Computed values

OH-terminated amorphous Al2O3 (7.2 OH nm⁻²), reaction [C3H7O]* + MoO2Cl2 → Cl* + [C3H7O]MoO2Cl at a full inhibitor layer of isopropanol (bound by iPrOH + OH* → C3H7O* + H2O; 3.6 per nm²), less one molecule per cell,, 1.11 nm² supercell, gas pressure 10 Pa
functional: transition-state theory on r²SCAN+rVV10
remark: not checked against measurements; an unconfirmed saddle; one patch of a glass that a learned potential made; the slab has a lower form; with estimated vibrations
Ea(from adsorbed state, 400 °C) in the Arrhenius rate law: 0.91 eV
log10 of the prefactor of the reaction from the adsorbed state in s⁻¹ at 400 °C: 13.2
base-10 logarithm of the unimolecular rate constant from the adsorbed state in s⁻¹ at 400 °C: 6.4
log10(k_rev/s⁻¹) at 400 °C: 9.5
log10 of the reaction probability per surface collision at 400 °C: -2.1

low quartz (silica), Cu_Si defect, charge -2, spin 1/2, about C2 symmetry, nucleus: O with 2 Si at 1.59 to 1.64 Å, 4.37 Å from the atom with the most spin, mean of 2 alike
functional: r²SCAN on HSE06 geometries
remark: in a test radical the isotropic part was over 25% off the all-electron value
Fermi contact hyperfine coupling a_iso of ¹⁷O: -3.30 MHz
A_dip(¹⁷O) (A∥ = A_iso + 2A_dip): -0.45 MHz

glassy InGaZnO4, O atom (bonded to 1 Ga and 2 Zn; 3.84 Å from the defect) at an O vacancy holding two H (charge +2; as one H on metal and a hydroxyl; the missing O was bonded to 2 In and 1 Zn; nearest metals In at 2.0 Å, In at 2.3 Å, Zn at 2.7 Å, Ga at 3.4 Å and Ga at 3.6 Å)
functional: r²SCAN
remark: such values missed their lab check; a learned potential made the glass; the structure isn't a minimum in HSE06
¹⁷O QCC (C_Q): 4.63 MHz
asymmetry parameter of the nuclear quadrupole interaction: 0.14

a free-standing (-111) film of 6 cation layers cut from monoclinic (P21/c) Hf0.5Zr0.5O2, Hf and Zr in alternate planes, bare, doped with 1 Ge for Hf per 44 Å² cell, dopants in the second cation layer
functional: LDA on r²SCAN+rVV10 geometries
remark: the same calculation in r2SCAN+rVV10 missed its lab check
segregation energy from the film's middle (negative if favorable): -0.043 eV per Ge

dissociation step *Ru(PF3)5 → *Ru(PF3)4 + *PF3 on N/Ru(0001) with 3.8 N atoms per nm² already on the surface, slab cell with a surface area of 1.59 nm²
functional: rev-vdW-DF2
remark: this method missed its lab check on clean surfaces' barriers; the barrier may be too high, as the path starts above the reactants' lowest state; further bonds break past the saddle
ETS − EIS, with the adsorbed reactant as initial state: 1.11 eV
saddle-point energy with respect to the gaseous reactant: 0.48 eV

reaction Co(iPr-amd)2* → Co(CH3CH(CH3)NC(CH3)NC(CH3)CH3)(iPr-amd)* + H* on Co/Si-terminated CoSi(100), iPr-amd: N,N'-diisopropylacetamidinate
functional: harmonic transition-state theory on r²SCAN+rVV10//rev-vdW-DF2
remark: the same calculation in rev-vdW-DF2 missed its lab check on barriers; the energy of spin polarization is rev-vdW-DF2's; close to its periodic image, so may depend on the cell's size; may be bound too weakly, as this method favours another spin; the slab's lower magnetic state isn't used
decadic logarithm of the forward rate coefficient in s⁻¹ at 200 °C: 5.4
decadic logarithm of the forward rate coefficient in s⁻¹ at 300 °C: 6.7
decadic logarithm of the forward rate coefficient in s⁻¹ at 400 °C: 7.6

IrF3 (iridium trifluoride) (#167)
functional: optB88-vdW//rev-vdW-DF2
remark: not checked against measurements
harmonic formation free energy at 200 °C relative to solid Ir and gaseous F2 at 1 bar: -1.127 eV per atom
harmonic formation free energy at 300 °C relative to solid Ir and gaseous F2 at 1 bar: -1.064 eV per atom
harmonic formation free energy at 400 °C relative to solid Ir and gaseous F2 at 1 bar: -1.001 eV per atom

Pca2_1 HfO2:(Y,Si) with 6.25% Y and 3.12% Si on the cation sublattice and 1.56% charge-compensating V_O on the O sublattice, fully relaxed at zero stress, one Hf29Y2SiO63 special quasirandom structure, uniform switching path that exchanges the polar and spacer layers
functional: r²SCAN+rVV10
remark: not checked against measurements; includes an atom's hop to another site
E_reversed − E_initial (dopants fixed in place): 25.1 meV per formula unit
Ps = ΔP/2 along the c axis: 44.1 μC/cm²

a 4-atom Ir cluster on bare TiN(111), ending in Ti, lowest form found, unreacted with the surface
functional: r²SCAN+rVV10
remark: this method missed its lab check; a larger cell may hold a lower, longer shape; the slab's magnetism may be an artefact
formation energy per metal atom (reference: bulk metal): -0.43 eV
per-atom atomization energy of the supported cluster, to free atoms and the bare surface: 8.01 eV
splitting energy into 2-atom + 2-atom adsorbed clusters: 0.47 eV

(111) surface of silicon with one H atop every top-layer Si atom, etch step (*Si)GeH3 + HF(g) → *SiH + GeH3F(g) (HF breaking the last Ge-Si back bond), 1.15 nm² slab cell
functional: ωB97M-V//r²SCAN+rVV10 with a CCSD(T) cluster correction
remark: r2SCAN+rVV10 missed its lab check on barriers
ΔE‡ relative to the adsorbed state: 2.23 eV
transition-state energy relative to the separated reactants: 2.11 eV
energy barrier of the back reaction from the adsorbed products: 2.19 eV

Σ3 (441)/(225)[1-10] asymmetric tilt grain boundary in CsCl-type RhAl
functional: r²SCAN
largest interstitial void radius, measured to the nearest nucleus: 2.16 Å

PF2⁺ → F⁺ + PF in the gas phase
functional: ωB97M-V//ωB97X-D3(BJ)
remark: not checked against measurements
D(0 K): 13.91 eV

AlN with an amorphous structure, one H2 molecule, bottleneck of one cell, ring = 3 Al + 3 N, d(bottleneck center–nearest atom) = 1.74 Å in the unperturbed host, guest–host d_min = 1.70 Å for H···N
functional: r²SCAN+rVV10
remark: not checked against measurements; a learned potential made the glass; for the intact gas, which may also react with the glass
permeation energy barrier ΔE_perm (top of the easiest pathway through the glass, with the free gas as zero): 4.43 eV
diffusion activation energy ED (maximum along the most favourable pathway through the glass, measured from the most stable site): 3.80 eV
zero-point energy correction to the permeation barrier: 0.27 eV

CH2C adsorbed on Al-terminated θ-CuAl2(001)
functional: optB88-vdW//rev-vdW-DF2
remark: the same calculation in rev-vdW-DF2 missed its lab check
ΔEf [CH4(g)/H2(g) reference]: 2.21 eV

an isolated pair of neutral C and Pt atoms, lowest electronic state found, classical scattering by the repulsive part of the potential, C striking Pt at rest, by laboratory energy
functional: scalar-relativistic r²SCAN
remark: not checked against measurements
nuclear contribution to the stopping cross section at 106 eV: 29.8 eV Å²
nuclear contribution to the stopping cross section at 318 eV: 56.2 eV Å²
nuclear contribution to the stopping cross section at 1062 eV: 95.7 eV Å²
nuclear contribution to the stopping cross section at 3185 eV: 134 eV Å²

formation of [Hf(C2H5NO2)(OH)4(H2O)] and H2O from [Hf(OH)4(H2O)2] and C2H5NO2 in aqueous solution, ligand, in any protonation state: glycinate
functional: PBE0-D3(BJ)/SMD//B3LYP-D4 with no outer waters
remark: not checked against measurements, and ωB97M-V/SMD's mean absolute error on binding constants is 8.1 log units
log Keq at 25 °C: 4.2

cyclo[CH2CH2CH2CH2CH2CH2CH2CH2] adsorbed on Rh(211)
functional: optB88-vdW//rev-vdW-DF2
remark: the same calculation in rev-vdW-DF2 missed its lab check
adsorption energy (negative values indicate binding): -1.09 eV
ΔEf [CH4(g)/H2(g) reference]: 4.37 eV

OSG network (SiCOH) of composition Si27C18O45H54 with 1.5 silicon atoms per CH3 group, reaction Si-O + NH3 → Si-NH2 + H-O of one molecule with one Si-O bond, for one representative 1.61 Å Si–O bond, attacked Si coordinated by 4 O, leaving O by 2 Si, Si–O–Si angle 145°
functional: rev-vdW-DF2 on r²SCAN+rVV10 geometries
remark: barely checked against measurements; the glass is a bond-switching model; probably about 0.2 eV too low, to judge by coupled cluster on molecules
ETS (vs. free gas + empty glass): 1.50 eV
barrier height from the molecule's lowest-energy configuration adjacent to the bond: 1.81 eV

gas-phase formation of Ir(NH2NH)F5 and HF from IrF6 and N2H4 by protonolysis
functional: ωB97X-D3(BJ)
remark: spin-contaminated
transition-state entropy at 298 K and 1 bar (relative to the separated reactants, doublet path, step 1 of 2): -135.3 J/(mol K)
zero-point contribution to the transition-state enthalpy (relative to the separated reactants, doublet path, step 1 of 2): -7.8 kJ/mol

amorphous In-Ga-Zn oxide (In:Ga:Zn = 10:1:1), O atom (bonded to 2 In and 1 Ga; 3.38 Å from the defect) at interstitial H (charge -1; as a hydroxyl; nearest metals In at 2.5 Å, In at 2.8 Å, In at 2.8 Å, Ga at 2.8 Å and Zn at 2.9 Å)
functional: LAK on r²SCAN geometries
remark: such values missed their lab check; a learned potential made the glass; it may ionize in a larger cell; metals trap two of the electrons, and in HSE06 such forms are almost never as stable as charge +1; includes a lasting rearrangement of the glass
¹⁷O QCC (C_Q): 4.53 MHz

intermediate state of parallel-stacked bilayer InSe midway between the AbbA BccB and AbbA CaaC configurations, stacking order: bottom → top, anions: uppercase, applied field: D/ε0 out of plane, positive direction: up, geometry: fixed
functional: rev-vdW-DF2
remark: not checked against measurements
energy relative to AbbA BccB stacking at -2 V/nm: 19.85 meV per unit cell
energy relative to AbbA BccB stacking at -1 V/nm: 19.85 meV per unit cell
energy relative to AbbA BccB stacking at -0.4 V/nm: 19.83 meV per unit cell
energy relative to AbbA BccB stacking at 0 V/nm: 19.81 meV per unit cell
energy relative to AbbA BccB stacking at 0.4 V/nm: 19.77 meV per unit cell
energy relative to AbbA BccB stacking at 1 V/nm: 19.71 meV per unit cell

Fe_Ti–V_O defect complex at the 180° (100) domain wall in tetragonal PbTiO3, with a and b clamped to SrTiO3, charge +1, defect at (0.5, 0.5, 0.5) and (0, 0.5, 0.5) of the non-polar parent's cell, one defect per 65 Å² of wall
functional: LDA on r²SCAN+rVV10 geometries
remark: not checked against measurements; uncorrected for its images' field, which can attract the wall
binding energy of the defect to the domain wall, positive for attraction: 0.349 eV
magnitude of the defect energy difference between the two domains: 0.001 eV

Al(CH3CH(CH2)CH3)(CH3) adsorbed on Al-terminated γ-TiAl(110)
functional: rev-vdW-DF2
remark: some starts fell apart, so it may be short-lived
total net Bader charge summed over the adsorbate atoms: -0.66 e
work function change upon adsorption at one adsorbate per 1.37 nm²: -0.25 eV
wavenumber of the stiffest harmonic adsorbate mode: 3000 cm-1

gas-phase reaction Al(CH3CH(CH3)O)(CH3)2 + Si(OOH)(OSiH3)3 → Al(OOSi(OSiH3)3)(CH3CH(CH3)O)(CH3) + CH4, second reactant: a molecular model of a hydroperoxide; surface modeled: silica
functional: ωB97X-D3(BJ)
remark: the new group bends back onto the metal, which a surface may not allow
d(Al–O) of the new bond in the first product: 1.81 Å
Mayer bond order between the newly bonded Al and O atoms in the first product: 0.81
charge on Al in the first product from Hirshfeld population analysis: 0.53 e

the aqueous equilibrium [PbCl2(H2O)] + Cl⁻ ⇌ [PbCl3(H2O)]⁻
functional: r²SCAN-D4/SMD//B3LYP-D4 with 12 explicit outer waters
remark: the same calculation in ωB97M-V/SMD missed its lab check; the method's mean absolute error on like measurements is 1.9 log units
common logarithm of the equilibrium binding constant at 25 °C: -1.8

amorphous multicomponent oxide with In, Ga and Zn cations in a mole ratio of 2:1:3, O atom (bonded to 1 In, 1 Ga and 1 Zn at 1.87 to 2.03 Å), melt-quench model no. 2, without defects
functional: r²SCAN
remark: such values missed their lab check; a learned potential made the glass
¹⁷O QCC (C_Q): 5.21 MHz
asymmetry parameter of the nuclear quadrupole interaction: 0.55

a-InZnO (In:Zn = 1:1), nearest metal to an H on metal at an O vacancy holding two H (charge 0)
functional: r²SCAN ΔSCF
remark: not checked against measurements; a learned potential made the glass; most sites include a lasting rearrangement of the glass
In 3d BE shift vs. the defect-free film's In mean (average of 5 In sites): 0.04 eV
minimum In 3d core-level binding-energy shift over 5 In sites (relative to the In mean in the defect-free film): -0.09 eV
In 3d core-level binding energy shift relative to the In average in the defect-free film (maximum over 5 sites where the atom is In): 0.18 eV
In 3d ΔBE spread (1σ over the 5 selected sites that are In): 0.11 eV

gaseous HfCl3(NC4H8)⁻, doublet, anion of: trichloro(pyrrolidino)hafnium
functional: ωB97X-D3(BJ)
ZPVE: 3.309 eV

aqueous conversion of [ReO3(HO2)(H2O2)(H2O)] (distorted octahedral, singlet, ligand bound by 1 O and 1 OH, protonated at O ×2 and coordinated O) to [ReO2(HO2)(O2)] (trigonal bipyramidal, singlet, ligand bound by 3 O, protonated at O), balanced by liquid water; ligand, in any protonation state: peroxide
functional: PBE0-D3(BJ)/SMD//B3LYP-D4 with no outer waters
remark: not checked against measurements
change in standard Gibbs free energy at 25 °C: -24.4 kJ/mol

SnF(NH2)2⁺ → NH2⁺ + SnF(NH2) (gas phase)
functional: ωB97M-V//ωB97X-D3(BJ)
remark: not checked against measurements
D(0 K): 4.67 eV

scission of surface-bound CH3C(O)2CHC(CH3)O into surface-bound CH3C(CH)O and CH3C(O)O on Ir(111)
functional: harmonic transition-state theory on rev-vdW-DF2
remark: this method missed its lab check on barriers
decadic logarithm of the forward rate coefficient in s⁻¹ at 200 °C: 11.6
decadic logarithm of the forward rate coefficient in s⁻¹ at 300 °C: 11.9
decadic logarithm of the forward rate coefficient in s⁻¹ at 400 °C: 12.1
log10 of the backward rate constant in site⁻¹ s⁻¹ at 300 °C and unit coverages: -0.8

Nb adatom on a free-standing h-BN monolayer with a 21.8° 5-7 grain boundary with B-B bonds, landing site when arriving from above
functional: r²SCAN+rVV10
QTAIM charge of Nb: 0.45 e
Nb magnetic moment (Hirshfeld): 3.91 Bohr magnetons
net spin moment: 5 Bohr magnetons
r_min(Nb–N): 2.33 Å
r_min(Nb–B): 2.63 Å